Relaxed structures from a DFT study of the gas-phase ligand exchange TaF5 + GeH4 → TaHF4 + GeH3F

They can include metastable forms and fragments. Learned potentials proposed many of the starting structures.

The products' complex (5 F, 1 Ge, 4 H and 1 Ta atoms, singlet), relaxed in ωB97X-D3(BJ):
11
pbc="F F F"
Ta 1.22 0.342 0.855
F 2.365 1.087 -0.436
F 0.056 0.315 -1.051
F 1.673 -1.431 0.413
F 0.348 1.972 1.202
F 2.06 0.285 2.501
Ge -1.589 -0.447 -1.121
H -1.38 -1.895 -0.699
H -2.465 0.404 -0.213
H -1.887 -0.272 -2.611
H -0.4 -0.361 1.16
